| crystal | space group | case | method | remark | result |
|---|---|---|---|---|---|
| wurtzite GaN | P6₃mc | complex formed by F replacing N and Fe replacing Ga, charge +1, spin 2, about Cs symmetry, nucleus: Ga with 4 N at 1.92 to 1.96 Å, 3.21 Å from the atom with the most spin, mean of 2 alike | r2SCAN on HSE06 geometries | the isotropic part lacks core polarization; in a test radical the isotropic part was over 25% off the all-electron value | ⁶⁹Ga isotropic hyperfine coupling 14.7 MHz; b(⁶⁹Ga) (axial hf term, A∥ = a + 2b) 1.24 MHz |
| AlH(CH3)2 adsorbed on Al-terminated θ-CuAl2(001) precovered with 1.1 iPr-amd per nm² | - | 1.83 nm² cell, iPr-amd: N,N'-diisopropylacetamidinate | optB88-vdW//rev-vdW-DF2 | the same calculation in rev-vdW-DF2 missed its lab check on clean surfaces | ΔE_ads (negative for stable adsorption) -1.65 eV |
| Ge(110), with one H on each top Ge atom | - | etch step (*Ge)(*GeH)2Ge• + CF3I(g) → (*Ge)(*GeH)2GeI + CF3(g) (the dangling bond taking I from CF3I), 1.36 nm² cell | HSE06-D3(BJ)//r2SCAN+rVV10 | this method missed its lab check on barriers; no saddle was found; semilocal DFT tends to lower or remove radicals' barriers; the barrier from the intact adsorbed state is unknown | overall barrier height (greatest energy of any state above any preceding one, desorption steps included) 0.13 eV |
| 2H-AlN | - | complex formed by B replacing Al and Ga replacing Al, charge +1, spin 1/2, about C1 symmetry | PBEsol on HSE06 geometries | - | N↑ − N↓ summed over all Al atoms 0.03 electrons; N↑ − N↓ summed over all B atoms 0.00 electrons; N↑ − N↓ summed over all Ga atoms 0.00 electrons; N↑ − N↓ summed over all N atoms 0.97 electrons |